Computed values

Task: estimate the DFT (PBEsol) result for ZrO₂ (polar orthorhombic, No. 29) doped with Y and V on 3.12% and 3.12% of the cation sites respectively (stress-free, one quasi-random Zr30YVO64 cell).
Answer: average low-frequency dielectric constant at constant strain 29.5, clamped static relative permittivity along a (long axis) 25.8, clamped static relative permittivity along b 31.7 and clamped static relative permittivity along the polar axis c 31.2

Task: estimate the CCSD(T)-corrected RPA+rSE//r²SCAN+rVV10 result for SiMe3Cl adsorbed on β-Si3N4(0001) with 6.0 OH and 6.0 NH per nm² (coverage 0.67 per nm², intact) (remark: not checked against measurements; the surface is metastable, as it has a lower form).
Answer: electronic adsorption energy ΔE_ads, exothermic negative -0.38 eV

Task: estimate the rev-vdW-DF2 result for 3-layer WS₂ with AbA BcB CaC stacking (sites lettered from the bottom, anions in capitals, in an applied vertical field D/ε0, positive upward, atoms held fixed, steps are vacuum above minus below, without the applied field's own drop) (remark: not checked against measurements).
Answer: dipole potential step at E_ext = 2 V/nm 2996.2 mV

Q: What does r2SCAN meta-GGA give for the Σ3 (11-1)/(-1-15)[1-10] asymmetric tilt grain boundary in fcc Ag (remark: a lower structure may exist; may depend on the cell's size; the boundary is a wide layer)?
A: The minimum Ag-Ag internuclear distance is 2.72 Å.

Q: What does r²SCAN+rVV10 on rescaled r²SCAN geometries give for Cl at a vacancy trap on the Al sublattice of copper dialuminide (space group I4/mcm, #140) (Cl next to 4 Al and 2 Cu, including the vacancy's formation, Cl taken from HCl with release of H2, removed Al referred to the pure element) (remark: not checked against measurements)?
A: The solution energy without ZPE correction is 1.89 eV and the E_sol incl. r2SCAN ZPE is 1.88 eV.

Task: estimate the r²SCAN+rVV10 result for a rearranged form of fluorinated monoclinic HfO2(-111), with F, after replacing 1.5 O per nm² by 2 F each (1.31 nm² cell) (remark: a rebuilt layer, which a real surface needn't reach; from a provisional projection).
Answer: mean F-Hf ICOHP for added fluorine bonded to 2 Hf -3.94 eV and mean BO(F–Hf) by ICOBI, added F bonded to 2 Hf 0.40

Task: estimate the scalar-relativistic ωB97M-V result for an isolated neutral La–Au atom pair (lowest electronic state found, relative to the separate atoms) (remark: not checked against measurements).
Answer: V(r = 1.5 Å) 34.63 eV, V(r = 1.6 Å) 21.77 eV, V(r = 1.8 Å) 7.994 eV, V(r = 2 Å) 1.863 eV, V(r = 2.2 Å) -0.919 eV and V(r = 2.4 Å) -2.232 eV

Task: estimate the r2SCAN meta-GGA result for an In atom (bonded to 5 O; 2.69 Å from the defect) at interstitial H (charge +1; as a hydroxyl; nearest metals Zn at 2.2 Å, Ga at 2.4 Å, Zn at 2.6 Å, Zn at 2.7 Å and In at 2.7 Å) in amorphous InGaZnO₄ cooled from the melt at 270 K/ps (remark: such values missed their lab check, which had only other elements; a learned potential made the glass).
Answer: ¹¹⁵In C_Q 317 MHz and EFG asymmetry parameter η 0.59

Task: estimate the PBE0-D3(BJ)//ωB97X-D3(BJ) result for the gas-phase dissociative electron attachment e⁻ + HiPr-amd → iPr-amd + H⁻ (parent molecule: N,N'-diisopropylacetamidine) (remark: not checked against measurements).
Answer: reaction threshold energy from thermochemistry at 0 K 3.36 eV

Task: estimate the r²SCAN+rVV10 result for t-Hf₀.₅Zr₀.₅O₂:Ba (P42/nmc) with 6.25% Ba on the cation sublattice and 3.12% charge-compensating V_O on the O sublattice (stress-free, one quasi-random Hf15Zr15Ba2O62 cell) (remark: the tetragonal cell is distorted, and is tetragonal only on average).
Answer: average effective coordination number of Ba 7.3, mean bond length around Ba 2.601 Å, average effective coordination number of Hf 6.6, mean bond length around Hf 2.131 Å, average effective coordination number of Zr 6.7 and mean bond length around Zr 2.155 Å

Q: What does B2GP-PLYP-D3(BJ)//ωB97X-D3(BJ) give for the gas-phase dissociative electron attachment e⁻ + AlMe(hfac) → AlMe + hfac⁻ (hfac: hexafluoroacetylacetonato) (remark: not checked against measurements)?
A: The reaction threshold energy from thermochemistry at 0 K is 1.24 eV.

Q: What does B2GP-PLYP-D3(BJ)//ωB97X-D3(BJ) give for gaseous ZrF3 (name: zirconium trifluoride) (remark: not checked against measurements)?
A: The IE_ad is 7.94 eV, the vertical electron affinity EA_v is 0.98 eV, the adiabatic electron affinity is 1.02 eV and the VDE of the anion is 1.07 eV.

Q: What does r2SCAN meta-GGA give for an added Ge atom in a-Ru₅₀Ta₅₀ (relaxed from the largest voids, mean over sites) (remark: this method missed its lab check; a learned potential made the glass; single hops understate the barrier to diffusion)?
A: The lowest single-hop migration barrier is 1.32 eV.

Q: What does PBEsol on HSE06 geometries give for Mo on a lattice site in silicon (charge 0, spin 1, about Td symmetry)?
A: The integrated spin density summed over all Mo sites is 1.54 electrons and the integrated spin density summed over all Si sites is 0.46 electrons.

Task: estimate the r²SCAN+rVV10 result for the reaction Si-O + H2O → Si-OH + H-O of one molecule with one Si-O bond in amorphous-phase Zn₂SiO₄ (at one 1.65 Å bond picked as typical, with the attacked Si bonded to 4 O, and the leaving O to 1 Si and 2 Zn at angles of 117° and 134° to the bond) (remark: a learned potential made the glass; other bonds change too; the highest of 2 saddles; rough, as the saddle's unstable mode wasn't resolved).
Answer: ZPE of the transition state minus that of the free gas and the empty glass 0.09 eV

Task: estimate the r²SCAN + dilute-defect thermodynamics with r²SCAN vibrations result for a Sc-on-Al antisite in AlSc (space group Pm-3m, #221) (remark: not checked against measurements).
Answer: lg cd at thermal equilibrium, 400 °C, stoichiometric material, cd per lattice site -6.1, log₁₀ of the thermal-equilibrium defect concentration per lattice site at 400 °C for an 0.2 at.% Al excess -9.8 and log₁₀ of the thermal-equilibrium defect concentration per lattice site at 400 °C for an 0.2 at.% Sc excess -2.7

Q: What does rev-vdW-DF2 give for the reaction Rh(CH2CHCH2)* → Rh(CH2CHCH)* + H* on Al/Rh-terminated RhAl(110) (remark: this method puts whole depositions too far uphill)?
A: The surface reaction energy ΔE, each adsorbate in its own cell is 0.13 eV.

Q: What does LAK + Boltzmann transport with a constant mean free path give for C15 LaPt₂ (space group Fd-3m, #227) (r2SCAN structure) (remark: the same calculation in r2SCAN missed its lab check)?
A: The ordinary Hall coefficient R0 in the weak-field limit at 295 K (negative for electron-like carriers) is 16.6 ×10⁻¹⁰ m³/C.

Q: What does CCSD(T)//ωB97X-D3(BJ) give for the gas-phase dissociation MoO2(NMe2) → MoO(NMe2) + O (remark: not checked against measurements; some of this molecule's thresholds have a large triples correction)?
A: The bond cleavage energy at 0 K is 6.77 eV.

Q: What does transition-state theory on HSE06-D3(BJ)//r²SCAN+rVV10 give for the reaction O-H* + O-GaEt2* → (O)2GaEt* + C2H6 (later ligand exchange; following O-H* + GaEt3 → O-GaEt2* + C2H6; the grafted Ga is bonded to one O and one OH of the surface) on hydroxylated β-Ga2O3(010), with 5.8 terminal OH and 5.8 bridging OH per nm² (1.37 nm² cell) (remark: r2SCAN+rVV10 missed its lab check on barriers)?
A: The log₁₀ of the first-order rate constant for barrier crossing at 100 °C, in s⁻¹ is 4.9, the log₁₀ of the first-order rate constant for barrier crossing at 200 °C, in s⁻¹ is 6.7, the log₁₀ of the first-order rate constant for barrier crossing at 300 °C, in s⁻¹ is 7.8 and the log₁₀ of the first-order rate constant for barrier crossing at 400 °C, in s⁻¹ is 8.6.

Q: What does optB88-vdW//r²SCAN+rVV10 give for MoF6 adsorbed on a full inhibitor layer of aniline (bound by aniline → C6H6N* + ½ H2; 2.0 per nm²) on bare W(110) (1.48 nm² cell) (remark: not checked against measurements)?
A: The molecular adsorption energy (negative if bound) is -3.85 eV.

Task: estimate the HSE06-D3//r²SCAN+rVV10 result for adsorbed OH on the Si₀.₅Ge₀.₅(100)-2×1 surface with singly Cl-terminated dimers (one Cl per dimer atom) (coverage 0.82 per nm², intact) (remark: not checked against measurements; one random arrangement of the alloy; a bond of the surface opens).
Answer: electronic adsorption energy ΔE_ads, exothermic negative -2.95 eV

Task: estimate the LC-ωPBE-D3(BJ)/SMD//B3LYP-D4 result for Si–Ge bond oxidation by peracetic acid in water (SiH(GeH₃)₂–GeH₃ cluster model of SiGe) (3 further explicit waters, etchant at 1 mol/L, multistep oxidation) (remark: this method missed its lab check; the change with temperature is unreliable; ωB97M-V's barriers for Ge and SiGe are far above those from measured etch rates).
Answer: log10 of the reaction rate per bond in 1/s from the Eyring equation at 80 °C with 1 M etchant -9.7

Q: What does optB88-vdW//r²SCAN+rVV10 give for (2,4-dimethylpentadienyl)(ethylcyclopentadienyl)ruthenium adsorbed on amorphous Ta₂O₅ with 4.7 OH/nm² (1.27 nm² cell) (remark: not checked against measurements; one patch of a glass that a learned potential made; the slab has a lower form)?
A: The molecular adsorption energy (negative if bound) is -1.60 eV.